Simulation summary

With HSE06 on r2SCAN geometries, we obtain for a Ga atom (bonded to 4 O; 3.18 Å from the defect) at an O vacancy holding one H (charge +1; as H on metal; the missing O was bonded to 1 In, 1 Ga and 1 Zn; nearest metals Zn at 1.8 Å, Ga at 2.2 Å, In at 2.2 Å, Ga at 3.2 Å and Zn at 3.7 Å) in low-density non-crystalline InGaZnO4 (mass density 4.75 g/cm³) (remark: such values missed their lab check; a learned potential made the glass) a quadrupole coupling C_Q of ⁷¹Ga of 25.4 MHz.